First-principles data

## FeIr3 [Pm-3m], Ge substituting for Fe, 1 in 8
DFT-PBEsol results
remark: doubtful
density of states within about 0.4 eV of the Fermi level: 1.122 states/eV per atom
spin polarisation near the Fermi level: 15.56 %
net spin moment of the cell: 11.02 μB
largest spin moment on one atom: 2.483 μB

## cubic Co<sub>4</sub>RuNb [F-43m], Cu<sub>Co</sub>, 1 in 16
DFT-r2SCAN results
density of states within about 0.4 eV of the Fermi level: 0.944 states/eV per atom
spin polarisation near the Fermi level: -48.58 %
net spin moment of the cell: 28.45 μB
largest spin moment on one atom: 1.882 μB

## rhombohedral Zn<sub>3</sub>RuCa<sub>2</sub> [R-3m], Zr<sub>Ca</sub>, 1 in 8
DFT-HSE06 results
density of states within about 0.4 eV of the Fermi level: 0.436 states/eV per atom

## D03 Fe<sub>3</sub>Ge, Al<sub>Ge</sub>, 1 in 8
DFT-r2SCAN results
density of states within about 0.4 eV of the Fermi level: 0.789 states/eV per atom
spin polarisation near the Fermi level: -52.23 %
net spin moment of the cell: 57.22 μB
largest spin moment on one atom: 2.708 μB

## trigonal Al<sub>3</sub>PdSc<sub>3</sub>Si<sub>2</sub> [P31m]
r2SCAN-L results
density of states within about 0.4 eV of the Fermi level: 0.433 states/eV per atom

## Mn2ZnO6 [P-31m]
DFT-r2SCAN results
density of states within about 0.4 eV of the Fermi level: 0.424 states/eV per atom
spin polarisation near the Fermi level: 98.84 %
largest spin moment on one atom: 2.354 μB

## trigonal RhZr<sub>6</sub>As<sub>2</sub> [P31m], Vac<sub>Zr</sub><sup>×</sup> (14-fold site), 27-atom cell
HSEsol results
density of states within about 0.4 eV of the Fermi level: 0.611 states/eV per atom

## tetragonal AlAu<sub>3</sub>Mn<sub>2</sub> [P4mm], Vac<sub>Au</sub><sup>×</sup> (next to 5 Au and 5 Mn), 24-atom cell
DFT-HSE06 results
density of states within about 0.4 eV of the Fermi level: 0.247 states/eV per atom
spin polarisation near the Fermi level: 6.00 %
net spin moment of the cell: 35.53 μB
largest spin moment on one atom: 4.475 μB